{"formula": "TaSiC₂", "sg": "P6₃mc", "xc": "PBE", "a-axis lattice constant [Å]": 3.224, "length of lattice vector c [Å]": 11.06, "theoretical density [g/cm3]": 7.772, "average distance from each atom to its closest neighbor [Å]": 1.970}
{"formula": "Pb₄SSe₂Te", "sg": "C2/m", "xc": "PBEsol", "ΔE_f [eV/atom]": -0.48}
{"formula": "TiNbCo4", "sg": "F-43m", "xc": "PBE", "net spin moment [Bohr magnetons per atom]": 0.22}
{"formula": "stannite Cu₂HgSnSe₄", "sg": "I-42m", "case": "+0.75% [001]/[110] shear strain", "xc": "PBE", "energy difference ΔE with respect to the unstrained lattice [meV atom⁻¹]": 0.132, "shear stress [GPa]": 0.213}
{"formula": "TaMn₆Al₃As₃", "sg": "P-6m2", "xc": "PBEsol", "theoretical density [g/cm3]": 7.725, "average distance from each atom to its closest neighbor [Å]": 2.508, "a-axis lattice constant [Å]": 4.959, "length of lattice vector c [Å]": 8.240, "⟨d_NN⟩ (Ta site, 20-fold coordination) [Å]": 3.039}
{"formula": "CsLiMoS4", "sg": "F-43m", "xc": "PBEsol", "cell volume per atom [Å³/atom]": 39.5}
{"formula": "HfSiC₂", "sg": "P3m1", "xc": "PBE", "calculated energy band gap [eV]": 1.10}
{"formula": "MgCd₂ZnS₄", "sg": "Pm", "xc": "r2SCAN+D4", "hole effective mass (harmonic mean over directions) [m₀]": 0.538, "polycrystalline shear modulus in the Voigt-Reuss-Hill approximation [GPa]": 20.41, "Young's modulus (Voigt–Reuss–Hill average) [GPa]": 55.41, "Poisson's ratio (Hill)": 0.358, "polycrystalline longitudinal sound velocity [km s⁻¹]": 4.794}
{"formula": "TaFe₂", "sg": "Fd-3m", "case": "in the unit cell of ZrFe₂", "xc": "r²SCAN", "density of states within about 0.2 eV of the Fermi energy [states/eV per atom]": 1.107, "spin polarisation near the Fermi level [%]": 46.89, "maximum spin magnetic moment on a single atom [Bohr magnetons]": 2.591}
{"formula": "CuCdScO₃", "sg": "P3m1", "xc": "MACE-MPA-0 (machine-learned potential)", "cell volume per atom [Å³/atom]": 12.6}
{"formula": "BaSrAsI", "sg": "R3m", "xc": "PBEsol", "remark": "doubtful", "hole effective mass (harmonic mean over directions) [m₀]": 0.633}
{"formula": "TaMoS₄", "case": "2D sheet, -1.6% in-plane biaxial strain", "xc": "PBEsol", "density of states within about 0.2 eV of the Fermi energy [states/eV per atom]": 0.493, "energy difference ΔE with respect to the unstrained lattice [meV atom⁻¹]": 8.364, "average in-plane stress σ_2D (+ tensile, − compressive) [N/m]": -2.670}